Simulation summary

RPBE//r2SCAN+rVV10 run on clean Si(001)-2×1, strained by −3.0% in its plane, reaction GeH4(g) → GeH3* + H* (dissociative adsorption) at the two atoms of one dimer (bare Si and bare Si), 2.22 nm² cell (remark: not checked against measurements) finished: adsorption energy prior to reaction, negative for binding = -0.02 eV, overall reaction energy, from the separated reactants to the product = -1.71 eV